Simulation summary

orthorhombic Ca3Mg4Zn4 in Immm was studied in r²SCAN, where its Ca 3d projected DOS at the Fermi level (states/eV per Ca atom) equals 0.76 and its Zn 3d projected DOS at the Fermi level (states/eV per Zn atom) equals 0.005. tetragonal AuB2Ir2 in I4/mmm was studied in r²SCAN, where its Ir 5d projected DOS at the Fermi level (states/eV per Ir atom) equals 0.35, its Au 5d projected DOS at the Fermi level (states/eV per Au atom) equals 0.12 and its B 2p projected DOS at the Fermi level (states/eV per B atom) equals 0.11. Within r²SCAN, monoclinic Ga2Nb3Pt4 in C2/m is found to have a Nb 4d projected DOS at the Fermi level (states/eV per Nb atom) of 0.57, a Pt 5d projected DOS at the Fermi level (states/eV per Pt atom) of 0.16, a Ga 4s projected DOS at the Fermi level (states/eV per Ga atom) of 0.013 and a Ga 4p projected DOS at the Fermi level (states/eV per Ga atom) of 0.12. Within r²SCAN, monoclinic CoRhY3 in P21/m is found to have an Y 4d projected DOS at the Fermi level (states/eV per Y atom) of 0.70, a Co 3d projected DOS at the Fermi level (states/eV per Co atom) of 0.41 and a Rh 4d projected DOS at the Fermi level (states/eV per Rh atom) of 0.21. Within r²SCAN, hexagonal Al3CoSi2Y3 in P-62m is found to have an Y 4d projected DOS at the Fermi level (states/eV per Y atom) of 0.39, a Co 3d projected DOS at the Fermi level (states/eV per Co atom) of 0.49, an Al 3p projected DOS at the Fermi level (states/eV per Al atom) of 0.13 and a Si 3p projected DOS at the Fermi level (states/eV per Si atom) of 0.076. Within r²SCAN, orthorhombic CoPdSc3 in Fmmm is found to have a Sc 3d projected DOS at the Fermi level (states/eV per Sc atom) of 0.50, a Co 3d projected DOS at the Fermi level (states/eV per Co atom) of 0.18 and a Pd 4d projected DOS at the Fermi level (states/eV per Pd atom) of 0.090. Y2NiPtAl4 in Amm2 was studied in r²SCAN, where its Y 4d projected DOS at the Fermi level (states/eV per Y atom) equals 0.58, its Ni 3d projected DOS at the Fermi level (states/eV per Ni atom) equals 0.25, its Pt 5d projected DOS at the Fermi level (states/eV per Pt atom) equals 0.13 and its Al 3p projected DOS at the Fermi level (states/eV per Al atom) equals 0.25. monoclinic MnSe4Te in C2/m was studied in r2SCAN+rVV10, where its Mn 3d projected DOS at the Fermi level (states/eV per Mn atom) equals 0.22, its Te 5s projected DOS at the Fermi level (states/eV per Te atom) equals 0.093, its Te 5p projected DOS at the Fermi level (states/eV per Te atom) equals 0.030 and its Se 4p projected DOS at the Fermi level (states/eV per Se atom) equals 0.26. Ca4ZnAl in P4/mmm was studied in r²SCAN, where its Ca 3d projected DOS at the Fermi level (states/eV per Ca atom) equals 0.64, its Zn 3d projected DOS at the Fermi level (states/eV per Zn atom) equals 0.008 and its Al 3p projected DOS at the Fermi level (states/eV per Al atom) equals 0.58. tetragonal PtRu4Sc5 in P4/mmm was studied in r²SCAN, where its Sc 3d projected DOS at the Fermi level (states/eV per Sc atom) equals 0.37, its Ru 4d projected DOS at the Fermi level (states/eV per Ru atom) equals 0.43 and its Pt 5d projected DOS at the Fermi level (states/eV per Pt atom) equals 0.14. Within r²SCAN, CaYCu2 in Fm-3m is found to have a Ca 3d projected DOS at the Fermi level (states/eV per Ca atom) of 0.53, an Y 4d projected DOS at the Fermi level (states/eV per Y atom) of 1.08 and a Cu 3d projected DOS at the Fermi level (states/eV per Cu atom) of 0.10. monoclinic CoLa6Rh2 in P21/c was studied in r²SCAN, where its La 5d projected DOS at the Fermi level (states/eV per La atom) equals 1.06, its La 4f projected DOS at the Fermi level (states/eV per La atom) equals 0.097, its Co 3d projected DOS at the Fermi level (states/eV per Co atom) equals 0.36 and its Rh 4d projected DOS at the Fermi level (states/eV per Rh atom) equals 0.20. Ba2AuIn7 in P-4m2 was studied in r²SCAN, where its Ba 5d projected DOS at the Fermi level (states/eV per Ba atom) equals 0.36, its Au 5d projected DOS at the Fermi level (states/eV per Au atom) equals 0.095, its In 5s projected DOS at the Fermi level (states/eV per In atom) equals 0.042 and its In 5p projected DOS at the Fermi level (states/eV per In atom) equals 0.30. Mg3IrAg2 in Cmmm was studied in r²SCAN, where its Ir 5d projected DOS at the Fermi level (states/eV per Ir atom) equals 0.51 and its Ag 4d projected DOS at the Fermi level (states/eV per Ag atom) equals 0.036. BaSrMo2O6 in I4/mmm was studied in r2SCAN+U, where its Ba 5d projected DOS at the Fermi level (states/eV per Ba atom) equals 0.026, its Sr 4d projected DOS at the Fermi level (states/eV per Sr atom) equals 0.020, its Mo 4d projected DOS at the Fermi level (states/eV per Mo atom) equals 0.42 and its O 2p projected DOS at the Fermi level (states/eV per O atom) equals 0.073. tetragonal Ag4Al3La2Mg in P-4m2 was studied in r²SCAN, where its La 5d projected DOS at the Fermi level (states/eV per La atom) equals 1.39, its La 4f projected DOS at the Fermi level (states/eV per La atom) equals 0.091, its Ag 4d projected DOS at the Fermi level (states/eV per Ag atom) equals 0.078 and its Al 3p projected DOS at the Fermi level (states/eV per Al atom) equals 0.73.